{"formula": "Pt2Si3", "sg": "P63/mmc", "case": "Rh substituting for Si (6-fold site), 4.17% Rh", "xc": "hybrid DFT (HSE06)", "density of states within about 0.4 eV of the Fermi level [states/eV per atom]": 0.237}
{"formula": "tetragonal AlIn2Zr3", "sg": "P4/mmm, #123", "xc": "WC", "density of states within about 0.4 eV of the Fermi level [states/eV per atom]": 0.715}
{"formula": "Nb2SSeTe2", "sg": "P3m1", "case": "neutral Se vacancy, 24-atom cell", "xc": "r²SCAN+D3(BJ)", "remark": "doubtful: the cells may differ in a second way, such as a distortion that only some of them made, so their differences needn't come from the stated change", "density of states within about 0.4 eV of the Fermi level [states/eV per atom]": 0.499}
{"formula": "tetragonal Ta3B2", "sg": "P4/mbm, #127", "case": "P dopant on a B site (P(B)), 1 of 12 replaced", "xc": "DFT (r2SCAN)", "density of states within about 0.4 eV of the Fermi level [states/eV per atom]": 0.240}
{"formula": "tetragonal Ga4InCu3Ca2", "sg": "P-4m2, #115", "xc": "hybrid DFT (HSE06)", "density of states within about 0.4 eV of the Fermi level [states/eV per atom]": 0.322}
{"formula": "monoclinic Ga2Cu3Ca2", "sg": "C2/m, #12", "case": "Sn dopant on a Ga site (Sn(Ga)), 1 of 8 replaced", "xc": "rMS-RPBEl", "density of states within about 0.4 eV of the Fermi level [states/eV per atom]": 0.436}
{"formula": "tetragonal V2Te", "sg": "P4/nmm, #129", "case": "Br dopant on a Te site (Br(Te)), 1 of 8 replaced", "xc": "r²SCAN+D3(BJ)", "density of states within about 0.4 eV of the Fermi level [states/eV per atom]": 0.777}
{"formula": "WIrRh2", "sg": "Amm2", "case": "neutral Ir-on-W antisite (site 2 of 2), 32-atom cell", "xc": "vdW-DF-C09", "density of states within about 0.4 eV of the Fermi level [states/eV per atom]": 0.825}